Simulation summary

crystal & space group & method & result \\
\hline
Sn2Si4GeC & Pm & PET-OMat-S (machine-learned potential) & shear modulus (Hill average) 38.91 GPa; Young's modulus (Hill average) 99.27 GPa; highest zone-centre vibration of the computed cell 632.8 cm⁻¹; energy of mixing from Sn2Ge5C and Sn2Si5C in the Pm structure -5.719 meV/atom; Poisson's ratio (Hill average) 0.276; Vickers hardness (empirical estimate) 5.876 GPa \\
GeNbNi & #139 & PET-OMat-S (machine-learned potential) & shear modulus (Hill average) 86.26 GPa; Young's modulus (Hill average) 222.8 GPa; elastic constant C11 252.9 GPa; elastic constant C12 139.2 GPa; elastic constant C13 127.7 GPa; elastic constant C33 314.3 GPa \\
S$_{2}$Te$_{5}$Zn$_{7}$ & #160 & DFT (PBEsol) & shear modulus (Hill average) 25.47 GPa; Young's modulus (Hill average) 66.20 GPa; elastic constant C11 93.33 GPa; elastic constant C12 36.98 GPa \\
CuGe$_{2}$Sc$_{2}$ & #12 & MACE-MPA-0 (machine-learned potential) & shear modulus (Hill average) 54.21 GPa; Young's modulus (Hill average) 135.6 GPa; Poisson's ratio (Hill average) 0.250; longitudinal speed of sound in a polycrystal 5.410 km/s; transverse speed of sound in a polycrystal 3.123 km/s; elastic Debye temperature 395.0 K \\
CGe$_{4}$Sn$_{5}$ & #82 & PET-MAD-S 1.6 (machine-learned potential) & shear modulus (Hill average) 31.91 GPa; Young's modulus (Hill average) 81.70 GPa; elastic constant C11 98.11 GPa; elastic constant C12 40.02 GPa; elastic constant C13 46.80 GPa; elastic constant C33 93.61 GPa \\
BaOSnSr$_{2}$ & #123 & r2SCAN meta-GGA & shear modulus (Hill average) 34.46 GPa; Young's modulus (Hill average) 82.60 GPa; energy of mixing from Ba3SnO and Sr3SnO in the Pm-3m structure 26.30 meV/atom; Poisson's ratio (Hill average) 0.198; longitudinal speed of sound in a polycrystal 4.245 km/s; transverse speed of sound in a polycrystal 2.604 km/s \\
N$_{2}$OTaY & #62 & SevenNet-l3i5 (machine-learned potential) & shear modulus (Hill average) 105.3 GPa; Young's modulus (Hill average) 271.0 GPa; Poisson's ratio (Hill average) 0.286; longitudinal speed of sound in a polycrystal 6.504 km/s; transverse speed of sound in a polycrystal 3.558 km/s; elastic Debye temperature 508.6 K \\
La$_{5}$Mg$_{6}$Sr & #71 & PET-MAD-S 1.6 (machine-learned potential) & shear modulus (Hill average) 17.03 GPa; Young's modulus (Hill average) 43.06 GPa; Poisson's ratio (Hill average) 0.264; longitudinal speed of sound in a polycrystal 3.653 km/s; transverse speed of sound in a polycrystal 2.067 km/s; elastic Debye temperature 215.1 K \\
AsRhTe & #198 & PET-OMAD-S (machine-learned potential) & shear modulus (Hill average) 65.89 GPa; Young's modulus (Hill average) 167.6 GPa; elastic constant C11 235.2 GPa; elastic constant C12 66.34 GPa; elastic constant C44 55.78 GPa; Poisson's ratio (Hill average) 0.272 \\
ordered In$_{0.4}$Al$_{0.6}$P$_{0.4}$As$_{0.6}$ & #44 & SevenNet-0 (machine-learned potential) & shear modulus (Hill average) 26.25 GPa; Young's modulus (Hill average) 69.20 GPa; Poisson's ratio (Hill average) 0.318; Vickers hardness (empirical estimate) 3.964 GPa; longitudinal speed of sound in a polycrystal 4.926 km/s; transverse speed of sound in a polycrystal 2.545 km/s \\
YRhZn4 & F-43m & PET-OMat-S (machine-learned potential) & shear modulus (Hill average) 49.92 GPa; Young's modulus (Hill average) 129.6 GPa; elastic constant C11 173.1 GPa; elastic constant C12 73.62 GPa; elastic constant C44 50.04 GPa; Poisson's ratio (Hill average) 0.298 \\
Bi$_{2}$CsCuS$_{4}$ & #63 & PET-OMat-S (machine-learned potential) & shear modulus (Hill average) 17.97 GPa; Young's modulus (Hill average) 47.08 GPa; Poisson's ratio (Hill average) 0.310 \\
CdHg$_{6}$S$_{6}$Se & #44 & Stillinger-Weber (force field) & shear modulus (Hill average) 25.26 GPa; Young's modulus (Hill average) 67.14 GPa; highest zone-centre vibration of the computed cell 351.5 cm⁻¹; Poisson's ratio (Hill average) 0.329; longitudinal speed of sound in a polycrystal 3.662 km/s; transverse speed of sound in a polycrystal 1.849 km/s \\
Bi$_{2}$Cs$_{2}$K$_{2}$Zn & #166 & SevenNet-0 (machine-learned potential) & shear modulus (Hill average) 2.08 GPa; Young's modulus (Hill average) 5.63 GPa; elastic constant C11 11.02 GPa; elastic constant C12 2.80 GPa; elastic constant C13 4.01 GPa; elastic constant C33 16.16 GPa \\
Ba$_{2}$MgSi$_{2}$Sr & #26 & DFT (PBEsol) & shear modulus (Hill average) 20.22 GPa; Young's modulus (Hill average) 50.49 GPa; highest zone-centre vibration of the computed cell 238.0 cm⁻¹; energy of mixing from BaSrSi and BaMgSi in the Pnma structure 21.29 meV/atom; Poisson's ratio (Hill average) 0.248; longitudinal speed of sound in a polycrystal 3.882 km/s \\
Cu6V2S4TeSe3 & Cm & PET-MAD-S 1.6 (machine-learned potential) & shear modulus (Hill average) 23.66 GPa; Young's modulus (Hill average) 59.93 GPa; highest zone-centre vibration of the computed cell 431.2 cm⁻¹; energy of mixing from Cu3VS2Te2 and Cu3VS2Se2 in the Cmm2 structure -0.130 meV/atom; Poisson's ratio (Hill average) 0.267; longitudinal speed of sound in a polycrystal 3.947 km/s \\
Ir$_{12}$Ni$_{3}$Ru & #71 & PET-OMat-S (machine-learned potential) & shear modulus (Hill average) 164.4 GPa; Young's modulus (Hill average) 418.1 GPa; highest zone-centre vibration of the computed cell 222.5 cm⁻¹; energy of mixing from Ir3Ni and Ir3Ru in the I4/mmm structure 7.964 meV/atom; Poisson's ratio (Hill average) 0.271; longitudinal speed of sound in a polycrystal 5.205 km/s \\
ordered Ga$_{2}$S$_{2}$Te$_{0.25}$Se$_{0.75}$ & #25 & PET-OMat-S (machine-learned potential) & shear modulus (Hill average) 18.84 GPa; Young's modulus (Hill average) 45.42 GPa; highest zone-centre vibration of the computed cell 363.6 cm⁻¹; energy of mixing from Ga2S2Te and Ga2S2Se in the I41md structure 0.941 meV/atom; Poisson's ratio (Hill average) 0.205; longitudinal speed of sound in a polycrystal 3.687 km/s \\
AgAs$_{3}$Si$_{2}$ & #9 & r2SCAN meta-GGA & shear modulus (Hill average) 35.12 GPa; Young's modulus (Hill average) 90.66 GPa; highest zone-centre vibration of the computed cell 411.1 cm⁻¹; Poisson's ratio (Hill average) 0.291; longitudinal speed of sound in a polycrystal 4.961 km/s; transverse speed of sound in a polycrystal 2.694 km/s \\
CCdN$_{2}$ & #12 & DFT (PBEsol) & shear modulus (Hill average) 24.26 GPa; Young's modulus (Hill average) 67.24 GPa; Poisson's ratio (Hill average) 0.386; longitudinal speed of sound in a polycrystal 5.202 km/s; transverse speed of sound in a polycrystal 2.241 km/s; elastic Debye temperature 319.8 K \\
FeGeRuTi & #216 & PET-OMat-S (machine-learned potential) & shear modulus (Hill average) 111.0 GPa; Young's modulus (Hill average) 284.4 GPa; elastic constant C11 371.1 GPa; elastic constant C12 138.9 GPa; elastic constant C44 107.7 GPa; Poisson's ratio (Hill average) 0.281 \\
BrCdI$_{5}$InRb & #1 & DFT (PBEsol) & shear modulus (Hill average) 4.09 GPa; Young's modulus (Hill average) 10.92 GPa; highest zone-centre vibration of the computed cell 160.9 cm⁻¹; energy of mixing from RbCdInBr6 and RbCdInI6 in the P312 structure -1.266 meV/atom; Poisson's ratio (Hill average) 0.333; longitudinal speed of sound in a polycrystal 1.921 km/s \\
BaCoCuF$_{6}$ & #5 & PET-OMat-S (machine-learned potential) & shear modulus (Hill average) 16.92 GPa; Young's modulus (Hill average) 45.83 GPa; Poisson's ratio (Hill average) 0.354; longitudinal speed of sound in a polycrystal 4.195 km/s; transverse speed of sound in a polycrystal 1.991 km/s; elastic Debye temperature 263.8 K \\
Au$_{2}$CuPd$_{2}$ & #12 & DFT (PBEsol) & shear modulus (Hill average) 45.90 GPa; Young's modulus (Hill average) 127.2 GPa; Poisson's ratio (Hill average) 0.385 \\
Al$_{2}$MgS$_{2}$Se$_{2}$ & #5 & HSE06 hybrid DFT & shear modulus (Hill average) 21.66 GPa; Young's modulus (Hill average) 55.59 GPa; energy of mixing from MgAl2Se4 and MgAl2S4 in the I-42m structure 2.708 meV/atom; Poisson's ratio (Hill average) 0.283; longitudinal speed of sound in a polycrystal 4.865 km/s; transverse speed of sound in a polycrystal 2.675 km/s \\
chalcopyrite AlCuTe$_{2}$ & - & PET-OMat-S (machine-learned potential) & shear modulus (Hill average) 21.31 GPa; Young's modulus (Hill average) 55.98 GPa; elastic constant C11 67.40 GPa; elastic constant C12 40.87 GPa; elastic constant C13 41.51 GPa; elastic constant C33 67.31 GPa \\
ordered CsKTe$_{0.5}$Se$_{0.5}$ & #74 & DFT (PBEsol) & shear modulus (Hill average) 5.56 GPa; Young's modulus (Hill average) 14.80 GPa; highest zone-centre vibration of the computed cell 151.0 cm⁻¹; energy of mixing from CsKSe and CsKTe in the P4/nmm structure 8.313 meV/atom; Poisson's ratio (Hill average) 0.330; longitudinal speed of sound in a polycrystal 2.458 km/s \\
Co$_{3}$Ge$_{3}$Ti$_{2}$W & #38 & MACE-MPA-0 (machine-learned potential) & shear modulus (Hill average) 79.69 GPa; Young's modulus (Hill average) 211.9 GPa; Poisson's ratio (Hill average) 0.329; longitudinal speed of sound in a polycrystal 5.839 km/s; transverse speed of sound in a polycrystal 2.945 km/s; elastic Debye temperature 412.5 K \\
ordered Ba$_{3}$Sn$_{0.5}$Ge$_{0.5}$O & #225 & DFT (PBEsol) & shear modulus (Hill average) 27.94 GPa; Young's modulus (Hill average) 68.44 GPa; Poisson's ratio (Hill average) 0.225; longitudinal speed of sound in a polycrystal 3.753 km/s; transverse speed of sound in a polycrystal 2.236 km/s; elastic Debye temperature 234.3 K \\
FeIn$_{3}$ & #136 & PET-OMat-S (machine-learned potential) & shear modulus (Hill average) 39.82 GPa; Young's modulus (Hill average) 101.8 GPa; elastic constant C11 123.0 GPa; elastic constant C12 51.49 GPa; elastic constant C13 59.99 GPa; elastic constant C33 99.41 GPa \\
In4AsPSb2 & I-4 & PET-OMAD-S (machine-learned potential) & shear modulus (Hill average) 22.50 GPa; Young's modulus (Hill average) 58.36 GPa; highest zone-centre vibration of the computed cell 298.5 cm⁻¹; energy of mixing from In2PSb and In2AsSb in the I-42d structure 0.573 meV/atom; Poisson's ratio (Hill average) 0.297; Vickers hardness (empirical estimate) 3.397 GPa \\
Al$_{5}$Co$_{4}$Ni$_{3}$Ta$_{2}$Ti$_{2}$ & #8 & EAM (force field) & shear modulus (Hill average) 38.83 GPa; Young's modulus (Hill average) 105.8 GPa; highest zone-centre vibration of the computed cell 349.1 cm⁻¹; Poisson's ratio (Hill average) 0.362; longitudinal speed of sound in a polycrystal 4.964 km/s; transverse speed of sound in a polycrystal 2.308 km/s \\